Computed values

WC predicts that TiVB<sub>2</sub> (#38) (1 + 1 superlattice) (remark: doubtful: it includes the strain energy of another functional's geometry) has a formation energy of -0.88 eV/atom.

r²SCAN gives Hf<sub>4</sub>ZrTiN<sub>2</sub> (#65) (2 + 2 superlattice) a formation energy of -0.97 eV/atom.

SCAN predicts that MgSnO<sub>3</sub> (#63) (remark: doubtful: it includes the strain energy of another functional's geometry) has a formation energy of -2.24 eV/atom.

SevenNet-l3i5 (machine-learned potential) predicts that MoRh (#123) has a formation energy of -0.16 eV/atom.

r²SCAN predicts that Cu<sub>2</sub>InAlS<sub>2</sub>Se<sub>2</sub> (#1) has a formation energy of -0.73 eV/atom.

LDA gives IrRh<sub>2</sub>Ga<sub>3</sub> (#123) (remark: doubtful: it includes the strain energy of another functional's geometry) a formation energy of -0.59 eV/atom.

optPBE-vdW gives HfZrIr<sub>3</sub>Ni<sub>3</sub> (#25) (1 + 1 superlattice) (remark: doubtful: it includes the strain energy of another functional's geometry) a formation energy of -0.63 eV/atom.

GGA-PBEsol gives Fe<sub>2</sub>Co<sub>2</sub>Ni<sub>3</sub>Pd<sub>3</sub> (#7) (2 + 2 superlattice) a formation energy of 0.04 eV/atom.

SCAN gives NbSnAs (#129) (remark: doubtful: it includes the strain energy of another functional's geometry) a formation energy of -0.16 eV/atom.

PET-OMat-S (machine-learned potential) predicts that La<sub>2</sub>Se<sub>3</sub> (#11) has a formation energy of -1.99 eV/atom. Experimentally, La2Se3 (I-43d) has a formation enthalpy of -933.5 kJ/mol.

PET-MAD-S 1.6 (machine-learned potential) gives monoclinic Mo2RuPtSi2 (P2_1/c) (2 + 2 superlattice) a formation energy of -0.45 eV/atom.

PET-OMAD-S (machine-learned potential) predicts that Zr<sub>2</sub>PdAuGa<sub>2</sub> (#164) (2 + 2 superlattice) has a formation energy of -0.71 eV/atom.

PET-OMat-S (machine-learned potential) gives CsKTlGaPb<sub>2</sub> (#25) (1 + 1 superlattice) a formation energy of -0.13 eV/atom.

TM predicts that Rb<sub>2</sub>Sn<sub>2</sub>AsBi (#156) has a formation energy of -0.33 eV/atom.

r²SCAN predicts that Hf<sub>3</sub>Te<sub>2</sub>Se (#155) has a formation energy of -0.91 eV/atom.

r²SCAN gives Fe<sub>4</sub>RbKSe<sub>4</sub> (#123) (1 + 1 superlattice) (remark: doubtful: it includes the strain energy of another functional's geometry) a formation energy of -0.63 eV/atom.